Mg-Nb co-doped m-HfO2 (P21/c), 6.25 cat% Mg and 12.5 cat% Nb, fully relaxed Hf26Nb4Mg2O64 supercell, one special quasi-random structure | PBEsol (remark: not checked against measurements) | energy above the polar orthorhombic phase (Pca2_1): -72.5 meV per formula unit
rearranged form of α-cristobalite SiO2(101) with NH2, recoil ejection of Si(NH2) from the surface, COM kick to Si(NH2) along the outward normal, 3 Si-O bonds to slab, group's Si at depth 2.35 Å from topmost atom, A_cell = 1.63 nm², T = 0 K | r²SCAN+rVV10 on r²SCAN geometries (remark: not checked against measurements) | frozen-fragment dissociation energy for loss of neutral Si(NH2): 16.00 eV
shorted FeCAP made of (001)-oriented Pca21 HfO2 and Pt(110) electrodes, 8 cation planes thick, fcc Pt strained to fit the film, abrupt single-domain model, polarization counted from cubic fluorite, polarized from bottom to top, with one O moved from the film's outermost layer into the electrode at the bottom interface, one per 79 Å², neutral cell, planes counted from the interface that the polarization points away from | r²SCAN+rVV10 (remark: not checked against measurements; the electrode is strained by up to 6.2%; an electrode reconstructed; the defect may be spread over several sites) | average Bader charge of the cations in cation plane 7: 2.65 e | average Bader charge of the cations in cation plane 8: 2.50 e
180°-twisted heterobilayer of CdCl2 atop SnSe2 with the stacking sequence AbC AcB, site order bottom to top, uppercase = anion, coherently strained layers | r²SCAN+rVV10 (remark: not checked against measurements) | calculated electronic band gap: 1.1 eV
diffusion of the pair of substitutional Ge and a vacancy on Ru sites along the Σ3 (112)[1-10] symmetric tilt grain boundary in CsCl-type RuAl | RPBE (remark: not checked against measurements; the defect's lowest form includes an antisite, and might come apart; a path might leave an antisite behind) | migration barrier along [1-10]: 2.02 eV | migration barrier along [11-1]: 2.67 eV | lowest-direction migration energy relative to bulk: -0.25 eV | migration barrier in the easiest direction minus the bulk's, plus the segregation energy: -1.25 eV
c-Si, gallium-boron pair (Ga(Si)–B(Si)), charge 0, atom: Si with 3 Si at 2.34 to 2.37 Å and 1 Ga at 2.41 Å, 2.4 Å from the defect | r²SCAN ΔSCF (remark: such values missed their lab check; the ground state's spin is unsure; HSE06 may give another structure; one k-point can split like atoms by about 0.3 eV; the frozen core may make Si's shifts 10 to 20% too large) | initial-state component of the silicon 2p XPS chemical shift, referenced to the defect-free host: -0.47 eV
elementary step CH3OH* → CH3O* + H* on O-covered Mo(110) with 10.7 preadsorbed O atoms per nm², simulation cell of 1.12 nm² in the surface plane | harmonic transition-state theory on optB88-vdW//rev-vdW-DF2 (remark: the same calculation in rev-vdW-DF2 missed its lab check on clean surfaces' barriers; the layer has a lower arrangement that the search missed; any barrier to entering the layer is left out) | log10 of the reactive sticking coefficient at 300 °C, neglecting site blocking by the layer: -0.2
vapor-phase conversion of ZrF4 and SiCl3 into ZrF3 and SiCl3F by an abstraction mechanism | PBE0-D3(BJ)//ωB97X-D3(BJ) (remark: the same calculation in ωB97M-V missed its lab check on transition metals' reaction enthalpies) | enthalpy of reaction at 298 K: 17.3 kJ mol⁻¹
amorphous InGaZnO_x (In/Ga/Zn molar ratio 10/1/1), O atom (bonded to 4 In; 2.35 Å from the defect) at interstitial H (charge -1; as a hydroxyl; nearest metals In at 2.4 Å, In at 2.5 Å, In at 2.7 Å, In at 2.9 Å and Ga at 3.2 Å) | HSE06 on r²SCAN geometries (remark: such values missed their lab check; a learned potential made the glass; it may ionize in a larger cell; metals trap two of the electrons, and in HSE06 such forms are almost never as stable as charge +1; includes a lasting rearrangement of the glass) | nuclear quadrupole coupling constant C_Q of ¹⁷O: 1.75 MHz
reaction AlH3(N(CH3)3)* → AlH3* + N(CH3)3* on Al/Ir-terminated IrAl(110) precovered with 9.8 F per nm², simulation cell of 1.02 nm² in the surface plane | r²SCAN+rVV10//rev-vdW-DF2 (remark: the same calculation in rev-vdW-DF2 missed its lab check on clean surfaces' barriers; the layer has a lower arrangement that the search missed; the surface itself rearranges; counts from the reactant's rearranged layer; the search may have missed a lower arrangement of the layer; may include a further rebuilding of the surface; no saddle was found on the path) | maximum energy along the proposed reaction path, relative to the gas-phase reactant: -4.50 eV
transition state in the aqueous cleavage of the Ge-H bond of Ge(GeH3)3-H (a cluster model of germanium) by F⁻ with NH4⁺, 3 further explicit waters, etchant at 1 mol/L, its parts already together, direct path with no adduct; at this point: Ge-F forms, Ge-H breaks and H transfer | ωB97M-V/SMD//B3LYP-D4 | Ge-H WBO (bond to leaving group): 0.29 | intrinsic atomic orbital partial charge on the central germanium atom: 0.33 e | IAO charge on the leaving H: -0.22 e | Wiberg index for the partially formed Ge-F bond: 0.34
Si monovacancy near the interface between Si3N4 and Si(111), 3.7 Å inside the Si as measured from interface 1, site with 4 bonds to Si, E_F = 0 (VBM of Si), relative to elemental Si | r2SCAN (remark: one site in one model; the defect moves or rebonds away from this site; not checked against measurements) | formation energy for a defect charge of +1: 2.56 eV | formation energy for a defect charge of 0: 1.67 eV | formation energy for a defect charge of -1: 2.33 eV | formation energy for a defect charge of -2: 3.50 eV
beta-Ga2O3 [C2/m], C on O's site next to Ca on Ga's site, charge 0, spin 1/2, on the O site with 3 Ga at a mean 1.91 Å and the Ga site with 6 O at a mean 2.00 Å, about C1 symmetry, nucleus: O with 1 C at 1.42 Å and 2 Ga at 1.91 to 2.18 Å, 1.42 Å from the atom with the most spin | HSE06 | local p-channel spin population (PAW-sphere projection): 0.099 electrons
the reaction Al(N(CH3)2)I* → Al(N(CH3)2)* + I* on Al-terminated D023-ZrAl3(110) | harmonic transition-state theory on RPBE//rev-vdW-DF2 | log10 of the forward rate coefficient in s⁻¹ at 200 °C: 8.2 | log10 of the forward rate coefficient in s⁻¹ at 300 °C: 9.0 | log10 of the forward rate coefficient in s⁻¹ at 400 °C: 9.5 | log10 of the site-normalized backward rate constant in s⁻¹ at unit coverages, 300 °C: 11.3
diamond (110) (H-terminated apart from the reacting site), reaction H(g) + CH3* → CH4(g) (abstraction by a radical) at a surface C atom, with an H-terminated C neighbour, 1.07 nm² supercell | r²SCAN+rVV10 | TS distance between the H and C atoms that become bonded: 1.59 Å | R(C-C) in the transition-state geometry, bond broken: 1.95 Å | lower bound on the size of the imaginary frequency along the reaction coordinate at the TS: 1175 cm^-1
wurtzite GaN [P63mc], vacancy-calcium pair (V(N)–Ca(Ga)), net charge 0 e | r2SCAN (remark: the vacancy's electrons may be shared out unevenly) | average Bader charge of 2 N atoms 3.7 Å from the defect center: -1.60 e
hydroxyl-covered (0001) face of alpha-Al2O3 bearing 15.3 bridged OH groups per square nanometre, surface O atom (bonded to H and Al, and to Ga of the adsorbate; donating 2 H bonds to O; 0.2 Å above the adsorbate-free surface's top heavy atom) beside intact adsorbed GaBr3, surface coverage 0.73 nm⁻² | r²SCAN on r²SCAN+rVV10 geometries | O Bader charge (ground state): -1.44 e | Bader charge of O with the core hole (hole charge included): -0.91 e
splitting of surface-bound Si3H8 into surface-bound SiH3SiHSiH3 and H on the Co/Si-terminated (100) face of CoSi already carrying 13.7 adsorbed silicon atoms per square nanometer, simulation cell of 1.17 nm² in the surface plane | harmonic transition-state theory on rev-vdW-DF2 (remark: this method missed its lab check on clean surfaces' barriers) | log10 of the forward rate coefficient in s⁻¹ at 200 °C: 8.2 | log10 of the forward rate coefficient in s⁻¹ at 300 °C: 8.9 | log10 of the forward rate coefficient in s⁻¹ at 400 °C: 9.4 | log10 of the site-normalized backward rate constant in s⁻¹ at unit coverages, 300 °C: 0.1 | log10 of the reaction probability per gas-surface collision at 300 °C: -2.8
amorphous InGaZnO_x (In/Ga/Zn molar ratio 1/3/2), In atom (with a share of the trapped electrons; neighbours O at 2.13, 2.17 and 2.17 Å; nearest metal In at 2.90 Å; 3.88 Å from the defect) at interstitial H (charge -1; as a hydroxyl; nearest metals Zn at 2.6 Å, Zn at 2.7 Å, Ga at 2.7 Å, In at 2.8 Å and Ga at 2.9 Å) | r2SCAN (remark: a learned potential made the glass; metals trap two of the electrons, and in HSE06 such forms are almost never as stable as charge +1) | number of s electrons gained within the atom's sphere on introducing the defect: 0.14
ZnInGaO4 [R3m], manganese-on-gallium substitution (Mn(Ga)), ordered supercell, q = 0, 4 unpaired spins, defect density 1e20 cm⁻³ | PBEsol (partly with r²SCAN force constants) + T-matrix and Boltzmann transport (remark: the same calculation in r2SCAN missed its lab check; leaves out scattering by the defect's spin or reorientation; the real, disordered material conducts heat much less well) | ⟨τ_ph-def⁻¹⟩ at 0.5 THz (IFC perturbation only): 0.0032 ns⁻¹ | ⟨τ_ph-def⁻¹⟩ at 1 THz (IFC perturbation only): 0.048 ns⁻¹ | ⟨τ_ph-def⁻¹⟩ at 1.5 THz (IFC perturbation only): 0.28 ns⁻¹ | ⟨τ_ph-def⁻¹⟩ at 2 THz (IFC perturbation only): 1.2 ns⁻¹ | ⟨τ_ph-def⁻¹⟩ at 3 THz (IFC perturbation only): 18 ns⁻¹ | ⟨τ_ph-def⁻¹⟩ at 4 THz (IFC perturbation only): 13 ns⁻¹
amorphous ternary oxide containing indium and gallium in a mole ratio of 2 to 1, O atom (bonded to 2 In and 1 Ga; 2.88 Å from the defect) at interstitial H (charge -1; as H on metal; nearest metals In at 1.9 Å, In at 2.0 Å, In at 2.3 Å, Ga at 3.2 Å and In at 3.3 Å) | r2SCAN (remark: such values missed their lab check; a learned potential made the glass; usually not the lowest form at this charge) | nuclear quadrupole coupling constant C_Q of ¹⁷O: 6.28 MHz | η (EFG): 0.34
Al(CH3)2 adsorbed on Al-terminated Al3Ti(110) precovered with 17.1 Al per nm², 1.4 nm² cell | optB88-vdW//rev-vdW-DF2 (remark: the same calculation in rev-vdW-DF2 missed its lab check on clean surfaces) | formation energy referenced to solid Al and gas-phase CH4 and H2: 0.63 eV
interstitial H near the Al2O3/Al0.25Ga0.75N(0001) interface, 5.0 Å into the Al0.25Ga0.75N from interface 2, the N face, (000-1), of Al0.25Ga0.75N against Al2O3, bonded to 1 N at charge +1, bonded to 2 Al + 1 Ga at charge -1 | HSE06 (remark: one site in one model; shallow levels aren't counted) | energetically favoured charge state with E_F at the top of the Al0.25Ga0.75N valence band: 1 e | charge state with the lowest formation energy for E_F at the CBM of Al0.25Ga0.75N: -1 e
gas-phase protolysis Co(acac)2 + (CH3)2NNH2 → Co(CH3N(CH3)NH)(acac) + Hacac, Hacac: acetylacetone (enol), acac: acetylacetonate | PW6B95-D3(BJ)//ωB97X-D3(BJ) (remark: the same calculation in ωB97M-V missed its lab check on transition metals' reaction enthalpies; a ground state's spin is unsure) | enthalpy of reaction at 298 K: 132.2 kJ mol⁻¹
reaction Co(tmeda)Cl2(g) + 3 Al(CH3)3(g) → CoAl(s) + 2 AlCl(g) + 13/2 C2H4(g) + 2 HCN(g) + 15/2 H2(g), tmeda: tetramethylethylenediamine | rev-vdW-DF2 (remark: this method missed its lab check, putting depositions too far uphill) | reaction energy from total electronic energies: 10.11 eV | Gibbs reaction energy at 200 °C, all gases at 1 bar each: -0.22 eV | Gibbs reaction energy at 300 °C, all gases at 1 bar each: -1.99 eV | Gibbs reaction energy at 400 °C, all gases at 1 bar each: -3.76 eV
Al(CH3)2Cl adsorbed on an aluminum-terminated Al3Ta(110) slab precovered with 5.7 iodine atoms per nm², simulation cell of 1.4 nm² in the surface plane | rev-vdW-DF2 (remark: this method missed its lab check on clean surfaces; it binds differently on the clean surface) | coverage-induced change in adsorption energy from the clean surface (positive if weaker): 0.50 eV
gaseous ScH(NEtMe), name: (ethylmethylamido)hydridoscandium | ωB97M-V//ωB97X-D3(BJ) (remark: not checked against measurements) | adiabatic ionisation potential (AIP): 5.56 eV
amorphous ternary oxide containing gallium and zinc in a mole ratio of 1 to 2, Zn atom (neighbours O at 1.90, 1.95 and 2.02 Å; H at 1.66 Å; nearest metal Zn at 2.81 Å; 1.66 Å from the defect) at an O vacancy holding one H (charge +1; as H on metal; the missing O was bonded to 4 Zn; nearest metals Zn at 1.7 Å, Zn at 2.0 Å, Zn at 2.2 Å, Zn at 2.7 Å and Zn at 3.2 Å) | HSE06 ΔSCF on r²SCAN geometries (remark: not checked against measurements; a learned potential made the glass; without the cell's charged background, about 0.2 eV higher per unit of positive charge) | Zn 2p core-level shift (CLS) from the mean Zn binding energy in the pristine film: 0.35 eV
reaction ScCp2Cl* → ScCp2* + Cl* on Al/Sc-terminated Al3Sc(111) precovered with 6.9 CH3 per nm², simulation cell of 2.03 nm² in the surface plane | optB88-vdW//rev-vdW-DF2 (remark: the same calculation in rev-vdW-DF2 missed its lab check on clean surfaces' barriers) | forward activation barrier from the adsorbed reactant: 1.09 eV | E_TS relative to the gas-phase reactant: 0.09 eV
SiMe3(NMe2) adsorbed on AlN(0001), with three F for every four top Al atoms, non-dissociative adsorption, θ = 1.00 nm⁻² | r²SCAN+rVV10 (remark: the slab has an unscreened polarization field; a bond of the surface opens) | surface distortion energy: 2.10 eV | molecular deformation energy on adsorption: 1.00 eV | interaction energy of the deformed adsorbate and surface: -5.50 eV | non-local dispersion part of the adsorption energy: -0.63 eV
gaseous SnH2(SiH3), name: dihydrido(silyl)tin | binary-encounter-Bethe (BEB) theory on Hartree-Fock orbitals with an ωB97M-V threshold (remark: this method missed its lab check) | peak total electron-impact ionisation cross-section: 9.77 Å²
baddeleyite-type HfO2, zirconium-zirconium pair (Zr(Hf)–Zr(Hf)), charge -1, spin 1/2, about C1 symmetry, nucleus: O with 2 Hf at 2.11 to 2.25 Å and 2 Zr at 2.15 to 2.21 Å, 2.21 Å from the atom with the most spin | HSE06 | ¹⁷O isotropic hyperfine coupling constant: 0.73 MHz | A_dip(¹⁷O) (A∥ = A_iso + 2A_dip): -6.15 MHz | C_Q(¹⁷O): 0.32 MHz | quadrupole asymmetry parameter: 0.78 | Voronoi spin population of the atom: 0.075 electrons | local p-channel spin population (PAW-sphere projection): 0.015 electrons